Computed values

α-quartz SiO2 in P3221, C on O's site next to interstitial Cu, net spin 1 μB at charge 0 and 0 μB at charge -1, in a metastable form at charge 0; HSE06 hybrid DFT (remark: one vibration describes it poorly; such values missed their lab check); HR factor, q = 0, starting at the q = -1 geometry 40; effective phonon energy at charge 0, 0/-1 configuration coordinate 27 meV; HR factor, q = -1, starting at the q = 0 geometry 37; effective phonon energy at charge -1, 0/-1 configuration coordinate 26 meV; full width at half maximum of the emission band at 0 K for electron capture at charge 0 0.50 eV; free-to-bound emission linewidth at 0 K (hole capture in charge state -1) 0.49 eV